First-principles data

* Sr₂IrCu₃Ge₄ (P4̄m2, no. 115): r²SCAN electric field gradient (EFG) Vzz at strontium nuclei -1.07 ×10²¹ V/m², Sr quadrupolar asymmetry parameter ηQ 0.97, size of the Sr NMR quadrupolar coupling CQ 7.88 MHz, highest nuclear quadrupole resonance frequency of strontium 1.21 MHz
* LaTeCl (P4/nmm, no. 129): r2SCAN+rVV10 electric field gradient (EFG) Vzz at lanthanum nuclei -2.19 ×10²¹ V/m², La quadrupolar asymmetry parameter ηQ 0.00, size of the La NMR quadrupolar coupling CQ 10.9 MHz, highest nuclear quadrupole resonance frequency of lanthanum 2.34 MHz, electric field gradient (EFG) Vzz at tellurium nuclei -9.51 ×10²¹ V/m², Te quadrupolar asymmetry parameter ηQ 0.00
* NbMoS₄ (Pm, no. 6): r2SCAN+rVV10 electric field gradient (EFG) Vzz at niobium nuclei -6.64 ×10²¹ V/m², Nb quadrupolar asymmetry parameter ηQ 0.13, size of the Nb NMR quadrupolar coupling CQ 51.4 MHz, highest nuclear quadrupole resonance frequency of niobium 8.56 MHz, electric field gradient (EFG) Vzz at molybdenum nuclei -6.80 ×10²¹ V/m², Mo quadrupolar asymmetry parameter ηQ 0.10
* Ba₂Pd₆BAs (R3̄m, no. 166): r²SCAN electric field gradient (EFG) Vzz at barium nuclei -2.65 ×10²¹ V/m², Ba quadrupolar asymmetry parameter ηQ 0.00, size of the Ba NMR quadrupolar coupling CQ 15.1 MHz, highest nuclear quadrupole resonance frequency of barium 7.57 MHz, electric field gradient (EFG) Vzz at boron nuclei 0.36 ×10²¹ V/m², B quadrupolar asymmetry parameter ηQ 0.00
* Cu₆Zn₃Si (P2₁/m, no. 11): r²SCAN electric field gradient (EFG) Vzz at silicon nuclei 1.60 ×10²¹ V/m², Si quadrupolar asymmetry parameter ηQ 0.13
* Mn(H₂PO₄)₂·2H₂O (P2₁/c, no. 14): r2SCAN+U+rVV10 electric field gradient (EFG) Vzz at manganese nuclei 0.83 ×10²¹ V/m², Mn quadrupolar asymmetry parameter ηQ 0.64, size of the Mn NMR quadrupolar coupling CQ 6.65 MHz, highest nuclear quadrupole resonance frequency of manganese 1.87 MHz, electric field gradient (EFG) Vzz at phosphorus nuclei 3.42 ×10²¹ V/m², P quadrupolar asymmetry parameter ηQ 0.85
* AgPb₂NpS₅ (Cmc2₁, no. 36): r2SCAN+rVV10 electric field gradient (EFG) Vzz at silver nuclei -8.69 ×10²¹ V/m², Ag quadrupolar asymmetry parameter ηQ 0.72
* VMn₅Ga₂ (I4/mmm, no. 139): r²SCAN electric field gradient (EFG) Vzz at vanadium nuclei -0.17 ×10²¹ V/m², V quadrupolar asymmetry parameter ηQ 0.00, size of the V NMR quadrupolar coupling CQ 0.213 MHz, highest nuclear quadrupole resonance frequency of vanadium 0.046 MHz, electric field gradient (EFG) Vzz at gallium nuclei -4.66 ×10²¹ V/m², Ga quadrupolar asymmetry parameter ηQ 0.00
* Cs₂(AsF₆)Cl (R3̄m, no. 166): r²SCAN electric field gradient (EFG) Vzz at chlorine nuclei -1.66 ×10²¹ V/m², Cl quadrupolar asymmetry parameter ηQ 0.00, size of the Cl NMR quadrupolar coupling CQ 3.28 MHz, highest nuclear quadrupole resonance frequency of chlorine 1.64 MHz
* MnFe₂Co (I4/mmm, no. 139): r²SCAN electric field gradient (EFG) Vzz at cobalt nuclei -2.32 ×10²¹ V/m², Co quadrupolar asymmetry parameter ηQ 0.00, size of the Co NMR quadrupolar coupling CQ 23.6 MHz, highest nuclear quadrupole resonance frequency of cobalt 5.05 MHz
* Tl₂SrMgCl₆ (R3̄, no. 148): r2SCAN+rVV10 electric field gradient (EFG) Vzz at thallium nuclei 4.25 ×10²¹ V/m², Tl quadrupolar asymmetry parameter ηQ 0.00, electric field gradient (EFG) Vzz at strontium nuclei 3.28 ×10²¹ V/m², Sr quadrupolar asymmetry parameter ηQ 0.00, size of the Sr NMR quadrupolar coupling CQ 24.2 MHz, highest nuclear quadrupole resonance frequency of strontium 4.03 MHz
* La₃Ag₂Ga (P4/mmm, no. 123): r²SCAN electric field gradient (EFG) Vzz at gallium nuclei -3.65 ×10²¹ V/m², Ga quadrupolar asymmetry parameter ηQ 0.00, size of the Ga NMR quadrupolar coupling CQ 15.1 MHz, highest nuclear quadrupole resonance frequency of gallium 7.55 MHz
* K₂Pt(NO₂)₄Cl₂ (P2₁/c, no. 14): r²SCAN electric field gradient (EFG) Vzz at potassium nuclei -0.98 ×10²¹ V/m², K quadrupolar asymmetry parameter ηQ 0.78, size of the K NMR quadrupolar coupling CQ 1.42 MHz, highest nuclear quadrupole resonance frequency of potassium 0.781 MHz, electric field gradient (EFG) Vzz at chlorine nuclei 27.8 ×10²¹ V/m², Cl quadrupolar asymmetry parameter ηQ 0.06
* Na₂PtC₂ (P3̄m1, no. 164): r²SCAN electric field gradient (EFG) Vzz at sodium nuclei 1.07 ×10²¹ V/m², Na quadrupolar asymmetry parameter ηQ 0.00, size of the Na NMR quadrupolar coupling CQ 2.68 MHz, highest nuclear quadrupole resonance frequency of sodium 1.34 MHz, electric field gradient (EFG) Vzz at carbon nuclei -4.63 ×10²¹ V/m², C quadrupolar asymmetry parameter ηQ 0.00
* SrLaNi₄ (F4̄3m, no. 216): r²SCAN electric field gradient (EFG) Vzz at strontium nuclei 0.00 ×10²¹ V/m², electric field gradient (EFG) Vzz at lanthanum nuclei 0.00 ×10²¹ V/m², electric field gradient (EFG) Vzz at nickel nuclei -2.85 ×10²¹ V/m², Ni quadrupolar asymmetry parameter ηQ 0.00, size of the Ni NMR quadrupolar coupling CQ 11.2 MHz, highest nuclear quadrupole resonance frequency of nickel 5.59 MHz
* CdGa₄As₄Se (R3m, no. 160): r²SCAN electric field gradient (EFG) Vzz at cadmium nuclei -9.91 ×10²¹ V/m², Cd quadrupolar asymmetry parameter ηQ 0.00, electric field gradient (EFG) Vzz at selenium nuclei 17.1 ×10²¹ V/m², Se quadrupolar asymmetry parameter ηQ 0.00
* Cs2HgH2Br6 (C2/m): r2SCAN+rVV10 electric field gradient (EFG) Vzz at cesium nuclei 3.52 ×10²¹ V/m², Cs quadrupolar asymmetry parameter ηQ 0.69, size of the Cs NMR quadrupolar coupling CQ 0.292 MHz, highest nuclear quadrupole resonance frequency of cesium 0.059 MHz, electric field gradient (EFG) Vzz at hydrogen nuclei 1.68 ×10²¹ V/m², H quadrupolar asymmetry parameter ηQ 0.04
* Ba2Pd6InB (R-3m): r²SCAN electric field gradient (EFG) Vzz at boron nuclei -0.03 ×10²¹ V/m²
* K2TiI2Cl4 (I4/mmm): r2SCAN+rVV10 electric field gradient (EFG) Vzz at chlorine nuclei 6.56 ×10²¹ V/m², Cl quadrupolar asymmetry parameter ηQ 0.40, size of the Cl NMR quadrupolar coupling CQ 13.0 MHz, highest nuclear quadrupole resonance frequency of chlorine 6.64 MHz
* Na₄Se₃S (P3m1, no. 156): r²SCAN electric field gradient (EFG) Vzz at sulfur nuclei 26.6 ×10²¹ V/m², S quadrupolar asymmetry parameter ηQ 0.00, size of the S NMR quadrupolar coupling CQ 44.6 MHz, highest nuclear quadrupole resonance frequency of sulfur 22.3 MHz
* CsYGeI6 (P312): r2SCAN+rVV10 electric field gradient (EFG) Vzz at germanium nuclei -0.63 ×10²¹ V/m², Ge quadrupolar asymmetry parameter ηQ 0.00, size of the Ge NMR quadrupolar coupling CQ 2.97 MHz, highest nuclear quadrupole resonance frequency of germanium 0.495 MHz, electric field gradient (EFG) Vzz at iodine nuclei -20.7 ×10²¹ V/m², I quadrupolar asymmetry parameter ηQ 0.75
* C₂H₆F₃NOSi (P2₁/c, no. 14): r2SCAN+rVV10 electric field gradient (EFG) Vzz at nitrogen nuclei 11.8 ×10²¹ V/m², N quadrupolar asymmetry parameter ηQ 1, size of the N NMR quadrupolar coupling CQ 5.82 MHz, highest nuclear quadrupole resonance frequency of nitrogen 5.82 MHz, electric field gradient (EFG) Vzz at silicon nuclei -2.07 ×10²¹ V/m², Si quadrupolar asymmetry parameter ηQ 0.15
* Sc₃Co₈Al (R3m, no. 160): r²SCAN electric field gradient (EFG) Vzz at aluminum nuclei -0.09 ×10²¹ V/m², Al quadrupolar asymmetry parameter ηQ 0.00, size of the Al NMR quadrupolar coupling CQ 0.305 MHz, highest nuclear quadrupole resonance frequency of aluminum 0.092 MHz
* MgCd₂Br₆ (C2/m, no. 12): r2SCAN+rVV10 electric field gradient (EFG) Vzz at magnesium nuclei 0.18 ×10²¹ V/m², Mg quadrupolar asymmetry parameter ηQ 0.07, size of the Mg NMR quadrupolar coupling CQ 0.867 MHz, highest nuclear quadrupole resonance frequency of magnesium 0.260 MHz, electric field gradient (EFG) Vzz at cadmium nuclei 0.92 ×10²¹ V/m², Cd quadrupolar asymmetry parameter ηQ 0.59
* Cr₂FeIr₈ (C2/m, no. 12): r²SCAN electric field gradient (EFG) Vzz at chromium nuclei -0.95 ×10²¹ V/m², Cr quadrupolar asymmetry parameter ηQ 0.27, size of the Cr NMR quadrupolar coupling CQ 3.46 MHz, highest nuclear quadrupole resonance frequency of chromium 1.75 MHz, electric field gradient (EFG) Vzz at iron nuclei -1.07 ×10²¹ V/m², Fe quadrupolar asymmetry parameter ηQ 0.40
* Sc₄CS₂ (Cmmm, no. 65): r²SCAN electric field gradient (EFG) Vzz at carbon nuclei -0.47 ×10²¹ V/m², C quadrupolar asymmetry parameter ηQ 0.61, electric field gradient (EFG) Vzz at sulfur nuclei 0.44 ×10²¹ V/m², S quadrupolar asymmetry parameter ηQ 0.06, size of the S NMR quadrupolar coupling CQ 0.734 MHz, highest nuclear quadrupole resonance frequency of sulfur 0.367 MHz
* Cs₂NaZrOF₅ (I4mm, no. 107): r²SCAN electric field gradient (EFG) Vzz at cesium nuclei -4.66 ×10²¹ V/m², Cs quadrupolar asymmetry parameter ηQ 0.95, size of the Cs NMR quadrupolar coupling CQ 0.387 MHz, highest nuclear quadrupole resonance frequency of cesium 0.075 MHz, electric field gradient (EFG) Vzz at sodium nuclei -0.67 ×10²¹ V/m², Na quadrupolar asymmetry parameter ηQ 0.00
* CeCo₂P₂ (I4/mmm, no. 139): r²SCAN electric field gradient (EFG) Vzz at cobalt nuclei -2.88 ×10²¹ V/m², Co quadrupolar asymmetry parameter ηQ 0.10, size of the Co NMR quadrupolar coupling CQ 29.3 MHz, highest nuclear quadrupole resonance frequency of cobalt 6.26 MHz, electric field gradient (EFG) Vzz at phosphorus nuclei 7.00 ×10²¹ V/m², P quadrupolar asymmetry parameter ηQ 0.00
* Ca₁₂Cu₆Al (Im3̄, no. 204): r²SCAN electric field gradient (EFG) Vzz at calcium nuclei 1.49 ×10²¹ V/m², Ca quadrupolar asymmetry parameter ηQ 0.39, size of the Ca NMR quadrupolar coupling CQ 1.47 MHz, highest nuclear quadrupole resonance frequency of calcium 0.309 MHz, electric field gradient (EFG) Vzz at copper nuclei 3.24 ×10²¹ V/m², Cu quadrupolar asymmetry parameter ηQ 0.03
* Th₂AsI₂ (P3̄m1, no. 164): r2SCAN+rVV10 electric field gradient (EFG) Vzz at thorium nuclei -1.53 ×10²¹ V/m², Th quadrupolar asymmetry parameter ηQ 0.00, size of the Th NMR quadrupolar coupling CQ 115 MHz, highest nuclear quadrupole resonance frequency of thorium 34.6 MHz, electric field gradient (EFG) Vzz at arsenic nuclei 2.98 ×10²¹ V/m², As quadrupolar asymmetry parameter ηQ 0.00
* TaMnP (Pnma, no. 62): r²SCAN electric field gradient (EFG) Vzz at tantalum nuclei -6.86 ×10²¹ V/m², Ta quadrupolar asymmetry parameter ηQ 0.03, size of the Ta NMR quadrupolar coupling CQ 526 MHz, highest nuclear quadrupole resonance frequency of tantalum 113 MHz, electric field gradient (EFG) Vzz at manganese nuclei 1.92 ×10²¹ V/m², Mn quadrupolar asymmetry parameter ηQ 0.43
* Sc₂Rh₆P (Fm3̄m, no. 225): r²SCAN electric field gradient (EFG) Vzz at scandium nuclei 0.00 ×10²¹ V/m², electric field gradient (EFG) Vzz at rhodium nuclei -1.38 ×10²¹ V/m², Rh quadrupolar asymmetry parameter ηQ 0.00, electric field gradient (EFG) Vzz at phosphorus nuclei 0.00 ×10²¹ V/m²